compound  system  method  remark  surface work function in the presence of the adsorbate [eV]
clean RuAl(110) slab  intact adsorbed thiophene, adsorbed at an areal density of 1.00/nm²  r²SCAN on r²SCAN+rVV10 geometries  at best metastable, as a reacted form is lower  4.08
bare Rh(111) surface  reacted ZnEt2 (split into C2H5Zn (on Rh) and C2H5 (on Rh)), adsorbed at an areal density of 1.01/nm²  r²SCAN on r²SCAN+rVV10 geometries  other products may be lower  4.59
bare CoSi2(111), ending in a Si-Co-Si trilayer  reacted H2Se (split into HSe (on Co and Si) and H (on Co)), coverage 0.91 per nm²  r²SCAN on r²SCAN+rVV10 geometries  other products may be lower  4.90
Ru(0001), with a full layer of H in fcc hollows  reacted CH3 (turned into CH4 (with H from the slab, with no bond to the surface)), coverage 0.99 per nm²  r²SCAN on r²SCAN+rVV10 geometries  other products may be lower  4.96
bare W(110) surface  adsorbed product of the step EtSH → SEt* + H* (EtSH dissociates at a bond to H), adsorbed at an areal density of 0.88/nm²  r²SCAN on r²SCAN+rVV10 geometries  the product may have lower forms  4.06
bare Ir(111) surface  intact adsorbed GaMe3, adsorbed at an areal density of 0.98/nm²  r²SCAN on r²SCAN+rVV10 geometries  at best metastable, as a reacted form is lower  4.56
bare Mo(110) surface  reacted RuO4 (split into ORu (on Mo) and 3 × O (on Mo)), adsorbed at an areal density of 0.89/nm²  r²SCAN on r²SCAN+rVV10 geometries  other products may be lower  4.47
bare Pnma-NiSi(010) (shortest cell edge along b)  reacted AlMe3 (split into C2H6Al (on Ni and Si) and CH3 (on Si)), adsorbed at an areal density of 0.89/nm²  r²SCAN on r²SCAN+rVV10 geometries  the thin slab distorts; the surface is metastable, as it has a lower form; other products may be lower  4.56
bare cubic TaN(100), distorted  reacted SiH2Cl2 (split into ClH2Si (on Ta) and Cl (on Ta)), coverage 0.65 per nm²  r²SCAN on r²SCAN+rVV10 geometries  the thin slab distorts; the surface is metastable, as it has a lower form; other products may be lower  3.92
(111) surface of TiN with a full oxygen overlayer where the next nitrogen layer would lie and hydrogen on every third oxygen atom  intact adsorbed HNMe2, adsorbed at an areal density of 1.08/nm²  r²SCAN on r²SCAN+rVV10 geometries  an idealized termination; at best metastable, as a reacted form is lower  2.33
bare Cu(111) surface  reacted tricarbonyl(1,3-cyclohexadiene)ruthenium (split into C8H8O2Ru (on Cu) and CO (on Cu)), adsorbed at an areal density of 1.14/nm²  r²SCAN on r²SCAN+rVV10 geometries  other products may be lower  4.16
clean NiAl(110) slab  intact adsorbed OH, adsorbed at an areal density of 1.08/nm²  r²SCAN on r²SCAN+rVV10 geometries  -  4.26
clean (001) face of TiSi2 in the C54 structure  intact adsorbed SiH2I2, adsorbed at an areal density of 0.64/nm²  r²SCAN on r²SCAN+rVV10 geometries  the thin slab distorts; the surface is metastable, as it has a lower form; at best metastable, as a reacted form is lower  3.40